{"compound": "Si₃Te₄", "space_group": "R3̄m", "method": "r2SCAN+rVV10", "calculated band gap [eV]": 0.0}
{"compound": "La₂Mn₂Ni₁₅ intermetallic", "space_group": "R3̄m", "system": "(101̄1) slab", "method": "r²SCAN", "E_vac − EF [eV]": 3.6}